unsupported (111) nanosheet comprising 3 cationic layers of c-HfO2 (Fm-3m), bare slab, symmetry preserved; one-shot HSE06 on r2SCAN+rVV10 orbitals and geometries (remark: this method missed its lab check; keeps its phase only while its symmetry is held; the k-mesh can miss a band edge); ionisation energy from the bulk band edge (mean of both faces) 7.84 eV
unsupported (-101) nanosheet comprising 8 cationic layers of m-Hf0.5Zr0.5O2 (P21/c), ordering: alternating Hf/Zr planes, biaxial strain: +1.5%, adsorbates: none; one-shot HSE06 on r2SCAN+rVV10 orbitals and geometries (remark: not checked against measurements; the k-mesh can miss a band edge); IP (average of both sides) 7.38 eV; EA (average of both surfaces) 1.59 eV; calculated band gap (counting any surface states) 5.79 eV